{"formula": "CuYP₂S₆", "sg": "P3̄1c", "xc": "rev-vdW-DF2", "ΔH_f [eV atom⁻¹]": -0.79}
{"formula": "GaInZn₄O₇", "sg": "P6₃/mmc", "xc": "MACE-MPA-0+D3(BJ) (machine-learned potential)", "ΔH_f [eV atom⁻¹]": -1.72}